* B1 cadmium oxide, +1.6% biaxial strain in the (001) plane, other dimensions held: TM density of states within about 0.2 eV of the Fermi energy 0.238 states/eV per atom, ⟨vF⟩ 2.117 10⁵ m/s, strain energy 6.228 meV per atom, direction-averaged in-plane stress σip (positive for tension) 4.800 GPa
* Ti2PtNiAl2 [P-6m2, hexagonal]: r²SCAN density of states within about 0.2 eV of the Fermi energy 0.735 states/eV per atom, intraband plasma frequency ωp (isotropic average) 4.774 eV, intraband plasma frequency ωp (E ∥ ab) 3.152 eV, bare c-axis plasma frequency ωp,c 6.965 eV, mean ρ0 × λ over crystal directions 9.493 10⁻¹⁶ Ω m², ρλ perpendicular to the c-axis 20.08 10⁻¹⁶ Ω m²
* Pt (platinum) [I4/mmm, tetragonal]: r²SCAN density of states within about 0.2 eV of the Fermi energy 1.097 states/eV per atom, ⟨vF⟩ 6.726 10⁵ m/s
* Zn3SnSeTe3 [P4/mmm, tetragonal]: PBEsol density of states within about 0.2 eV of the Fermi energy 0.234 states/eV per atom, G_VRH 27.71 GPa, E_Hill 71.59 GPa, elastic stiffness constant C11 89.70 GPa, elastic stiffness constant C12 49.94 GPa, elastic stiffness constant C13 33.11 GPa